DFT results

With r2SCAN meta-GGA, we obtain for zinc-blende cadmium selenide [F-43m, #216] (cell parameters taken from HgSe) a mean distance to the nearest neighbour of 2.682 Å and a mean distance from the Cd site to its 4 nearest neighbours of 2.682 Å.
With DFT (PBEsol), we obtain for Y2Sc3N5 [R-3m, #166] (biaxial ε_∥ = -2.25%, (10-10) plane) an energy relative to the unstrained cell of 18.02 meV/atom and a mean in-plane stress, positive in tension of -10.52 GPa.